Computed values

r²SCAN gives a pair made of a C dopant on an O site and a Sc dopant on a Hf site in monoclinic HfO₂ (No. 14) (charge +3, on the O site with 3 Hf at 2.04 to 2.14 Å) an O Bader charge (one atom, 3.9 Å from the defect center) of -1.30 e, an O Bader charge (one atom, 4.0 Å from the defect center) of -1.34 e and a Hf Bader charge (one atom, 4.1 Å from the defect center) of 2.65 e.
r²SCAN predicts that Mg on Si's site next to interstitial Na in alpha-quartz SiO2 (P3221) (charge -1) has an O Bader charge (one atom, 1.6 Å from the defect center) of -1.61 e, an O Bader charge (one atom, 1.7 Å from the defect center) of -1.60 e, an O Bader charge (one atom, 1.9 Å from the defect center) of -1.60 e, a Si Bader charge (one atom, 2.8 Å from the defect center) of 3.23 e, an O Bader charge (one atom, 2.9 Å from the defect center) of -1.64 e and a Si Bader charge (one atom, 2.9 Å from the defect center) of 3.23 e.